First-principles data

When TiZrW$_2$N$_4$ (Amm2) is calculated with DFT-PBEsol, the bulk modulus K is 329 GPa.
We ran PET-OMAD-S (machine-learned potential) on MgCaO$_2$ (Pmmn) and found that its bulk modulus K is 127 GPa.
When RbNa2BiBr6 (R3) is calculated with DFT-PBEsol, the bulk modulus K is 14 GPa.
We ran DFT-PBEsol on Zn$_2$PdPt$_3$Si$_4$ (C2) and found that its bulk modulus K is 153 GPa.
We ran DFT-PBEsol on LaZn$_4$Ag$_2$ (I4/mmm) and found that its bulk modulus K is 91 GPa.
When Au$_2$PSe$_4$ (I-42m) is calculated with DFT-PBEsol, the bulk modulus K is 34 GPa.
We ran hybrid DFT (HSE06) on LiZn$_2$InO$_4$ (I-42m) and found that its bulk modulus K is 105 GPa.
We ran DFT-PBEsol on Nb$_2$PtAu (P4/mmm) and found that its bulk modulus K is 228 GPa.
We ran PET-OMAD-S (machine-learned potential) on Au3AgCu2 (P4/mmm) and found that its bulk modulus K is 146 GPa.
We ran DFT-PBEsol on InPdAu$_6$ (I4/mmm) and found that its bulk modulus K is 164 GPa.
We ran DFT-PBEsol on TiOs$_2$Sn (Fm-3m) and found that its bulk modulus K is 255 GPa.
When Co2TaAl3 (Cmmm) is calculated with PET-OMat-S (machine-learned potential), the bulk modulus K is 146 GPa.
When Sr$_2$GaO$_4$ (I4/mmm) is calculated with DFT-PBEsol, the bulk modulus K is 114 GPa.
When Ca3SiO5 (P-43m) is calculated with MACE-MPA-0 (machine-learned potential), the bulk modulus K is 100 GPa.
We ran DFT (r2SCAN) on GaAl$_5$N$_6$ (P31m) and found that its bulk modulus K is 210 GPa.
When Mg$_2$HgGe (Fm-3m) is calculated with DFT-PBEsol, the bulk modulus K is 59 GPa.
When HgIn$_2$PbBr$_4$ (C2/m) is calculated with PET-OMat-S (machine-learned potential), the bulk modulus K is 10 GPa.
When Hg6S3SeTe2 (P3m1) is calculated with DFT-PBEsol, the bulk modulus K is 50 GPa.
We ran DFT-PBEsol on Sr$_2$CN$_2$O (R-3m) and found that its bulk modulus K is 75 GPa.
When Sr$_2$BaCd (P4mm) is calculated with hybrid DFT (HSE06), the bulk modulus K is 15 GPa.
We ran SevenNet-l3i5 (machine-learned potential) on AlPO3Se (P1) and found that its bulk modulus K is 23 GPa.
We ran AM05 on LiAlSn (F-43m) (on the lattice of LiAlGe) and found that its bulk modulus K is 104 GPa.
We ran DFT (r2SCAN) on chalcopyrite CuAlSe$_2$ and found that its bulk modulus K is 72 GPa. When CuAlSe2 (I-42d) is measured, the bulk modulus is 84 GPa (chalcopyrite).
We ran MACE-MPA-0 (machine-learned potential) on Ba$_6$AlGaO$_{10}$ (I-42m) and found that its bulk modulus K is 65 GPa.